Simulation summary

Q: What does PET-MAD-S 1.6+D3(BJ) (machine-learned potential) give for tetragonal Al5N4As [I-4]?
A: The ΔEf is -1.22 eV atom⁻¹.